DFT results

With HSE06 with spin-orbit coupling, we obtain for LuMg₃S₅Tl (space group Pmm2, No. 25) a calculated band-gap energy of 2.04 eV.